{"compound": "K3Pd8Hg", "space_group": "P63/mmc", "system": "(0001) surface", "method": "DFT-r2SCAN", "electron work function [eV]": 2.54}
{"compound": "K8Tl3Ta2O6F9", "space_group": "I4/mmm", "method": "DFT-r2SCAN", "formation energy per atom [eV/atom]": -2.68}
{"compound": "lanthanum vanadium oxide LaVO4", "space_group": "I41/a", "method": "r²SCAN+rVV10", "shear modulus [GPa]": 49, "Young's modulus E [GPa]": 132}
{"compound": "Ta-Mn-Ga-Al compound TaMnGa4Al2", "space_group": "P-4m2", "method": "DFT-r2SCAN", "shear modulus [GPa]": 69, "Young's modulus E [GPa]": 171}
{"compound": "Ca3Ir4Ge13", "space_group": "Pm-3n", "method": "DFT-r2SCAN", "compression modulus [GPa]": 108}
{"compound": "Zr3Si4Se", "space_group": "Pmmn", "method": "DFT-r2SCAN", "⟨γ⟩_Wulff [J/m^2]": 0.59, "largest {hkl} Wulff area fraction [%]": 74, "degree of flatness of the equilibrium particle shape": 5.32, "degree of elongation of the equilibrium particle shape": 1.14, "sphericity of the equilibrium crystal shape": 0.59, "formation energy of a 5 nm nanoparticle [eV/atom]": -0.801}
{"compound": "gadolinium oxide Gd3O4", "space_group": "P-3m1", "method": "DFT-r2SCAN", "cell volume per atom [A^3/atom]": 15.7}
{"compound": "rubidium mercury uranium bromide Rb12HgU5Br36", "space_group": "P-1", "method": "r²SCAN+U", "density [g/cc]": 4.27, "formation energy with respect to competing phases [meV per atom]": 15}
{"compound": "Li2MgSiTe4 (101) surface", "space_group": "I-42m", "method": "r²SCAN+rVV10", "remark": "perhaps lowered by a distortion", "specific surface energy [J/m^2]": 0.59}
{"compound": "Ca2Cl14O4U3", "space_group": "P-1", "method": "r²SCAN+rVV10", "net spin moment [Bohr magnetons per atom]": 0.00}
{"compound": "Hf-Ti-W-Au compound HfTiW4Au2", "space_group": "Pmma", "method": "DFT-r2SCAN", "shear modulus [GPa]": 97, "Young's modulus E [GPa]": 254}
{"compound": "Sc4Ge7Cl", "space_group": "Cmcm", "method": "r²SCAN+rVV10", "shear modulus [GPa]": 55, "Young's modulus E [GPa]": 135}
{"compound": "Ge2H2Si5", "space_group": "Aem2", "method": "r²SCAN+D4", "theoretical energy gap [eV]": 1.00}
{"compound": "rubidium potassium gold bromide Rb4KAu2Br3", "space_group": "P4/mmm", "method": "r²SCAN+rVV10", "density [g/cc]": 5.16, "formation energy with respect to competing phases [meV per atom]": 15, "cohesive energy [eV/atom]": 2.91}
{"compound": "Mg-Pd-Be compound Mg2Pd6Be", "space_group": "Fm-3m", "method": "DFT-r2SCAN", "formation energy per atom [eV/atom]": -0.50}
{"compound": "Nb-Re compound Nb3Re", "space_group": "Fm-3m", "system": "(331) face", "method": "DFT-r2SCAN", "electron work function [eV]": 4.06}
{"compound": "copper nickel manganese oxide Cu2NiMn3O8", "space_group": "P4332", "method": "r²SCAN+U", "net spin moment [Bohr magnetons per atom]": 0.50, "lab value": "CuNi0.5Mn1.5O4 (alloy, spinel): saturation moment per atom = 0.45 μB (4.2 K)"}
{"compound": "NiAs-type BaO", "method": "r²SCAN+rVV10", "theoretical minimum vertical gap between the valence and conduction bands [eV]": 2.86, "lab value": "BaO (NaCl type, Fm-3m): smallest direct gap = 3.98 eV (single crystal, 2 K, direct gap at X point)"}
{"compound": "magnesium chromium vanadium oxide Mg24CrV5O30", "space_group": "P1", "method": "r²SCAN+U", "cell volume per atom [A^3/atom]": 9.5}
{"compound": "As4GeHg2Sn (110) surface", "space_group": "I-4", "method": "r²SCAN+rVV10", "specific surface energy [J/m^2]": 0.60}
{"compound": "Ni-Cu-Al compound Ni4Cu4Al", "space_group": "I4/mmm", "method": "DFT-r2SCAN", "net spin moment [Bohr magnetons per atom]": 0.00}
{"compound": "B8N8O6Ti3", "space_group": "P-3", "method": "DFT-r2SCAN", "net spin moment [Bohr magnetons per atom]": 0.00}
{"compound": "scandium nickel silicide ScNi2Si3", "space_group": "I4/mmm", "method": "DFT-r2SCAN", "theoretical energy gap [eV]": 0.00}
{"compound": "AgLi3S6Se2Y4", "space_group": "R-3m", "method": "the study of doping limits (r²SCAN, against HSE06's band edges)", "p-type Fermi level limit above Ev [eV]": 1.29, "EC − EF at the n-type doping limit [eV]": 1.12, "min(n-type doping limit below CBM, p-type doping limit above VBM) [eV]": 1.12}